Calculated properties

LAK on r2SCAN geometries gives a Ga atom (bonded to 4 O; 3.49 Å from the defect) at interstitial H (charge -1; as H on metal; nearest metals Ga at 1.5 Å, Ga at 2.6 Å, Ga at 3.4 Å, Ga at 3.4 Å and Ga at 3.5 Å) in amorphous-phase Ga2O3 (remark: such values missed their lab check; a learned potential made the glass; usually not the lowest form at this charge) a quadrupole coupling C_Q of ⁷¹Ga of -22.1 MHz.
HSE06 on r2SCAN geometries predicts that a Ga atom (bonded to 4 O; 3.40 Å from the defect) at an O vacancy holding one H (charge +1; as H on metal; the missing O was bonded to 2 Ga and 1 Zn; nearest metals Zn at 1.7 Å, Ga at 1.8 Å, Ga at 3.1 Å, Ga at 3.3 Å and Ga at 3.3 Å) in amorphous Ga-Zn mixed oxide with a molar Ga-to-Zn ratio of 2:1 (remark: such values missed their lab check; a learned potential made the glass; the sign means little, as η is near 1) has a quadrupole coupling C_Q of ⁷¹Ga of 16.7 MHz.
LAK on r2SCAN geometries gives a Ga atom (bonded to 4 O; 3.89 Å from the defect) at an O vacancy holding one H (charge -1; as H on metal; the missing O was bonded to 3 Ga; nearest metals Ga at 1.9 Å, Ga at 2.1 Å, Ga at 2.2 Å, Ga at 3.2 Å and Ga at 3.3 Å) in amorphous In-Ga oxide (In:Ga = 1:5) (remark: such values missed their lab check; a learned potential made the glass; metals trap two of the electrons, and in HSE06 such forms are almost never as stable as charge +1) a quadrupole coupling C_Q of ⁷¹Ga of -16.1 MHz.
LAK on r2SCAN geometries predicts that a Ga atom (bonded to 5 O at 1.89 to 2.09 Å) in amorphous Ga-Zn mixed oxide with a molar Ga-to-Zn ratio of 5:1 (defect-free, quenched sample 8) (remark: such values missed their lab check; a learned potential made the glass) has a quadrupole coupling C_Q of ⁷¹Ga of -7.3 MHz.
r²SCAN predicts that a Ga atom (bonded to 5 O; 2.66 Å from the defect) at interstitial H (charge -1; as a hydroxyl; nearest metals Ga at 2.4 Å, In at 2.4 Å, Ga at 2.5 Å, Zn at 2.6 Å and Ga at 2.7 Å) in amorphous oxide with a metal composition of In:Ga:Zn = 1:4:1 (remark: such values missed their lab check; a learned potential made the glass; metals trap two of the electrons, and in HSE06 such forms are almost never as stable as charge +1) has a quadrupole coupling C_Q of ⁷¹Ga of -12.7 MHz and a field-gradient asymmetry η of 0.83.
r2SCAN with semicore states gives a Ga atom (bonded to 5 O at 1.88 to 2.02 Å) (the higher in coupling of 2 such) in amorphous In-Ga mixed oxide with a molar In-to-Ga ratio of 1:2 (defect-free, quenched sample 5) (remark: such values missed their lab check; a learned potential made the glass) a quadrupole coupling C_Q of ⁷¹Ga of 17.2 MHz.
HSE06 on r2SCAN geometries gives a Ga atom (bonded to 5 O; 3.25 Å from the defect) at an O vacancy with one H 2.1 Å away (charge -1; as H on metal; the missing O was bonded to 1 In and 2 Ga; the metals nearest to the vacant site are Ga at 1.6 Å, Ga at 1.6 Å, In at 2.3 Å, Ga at 3.5 Å and Ga at 3.8 Å) in amorphous oxide with a metal composition of In:Ga:Zn = 2:3:1 (remark: such values missed their lab check; a learned potential made the glass; metals trap two of the electrons, and in HSE06 such forms are almost never as stable as charge +1) a quadrupole coupling C_Q of ⁷¹Ga of 15.5 MHz.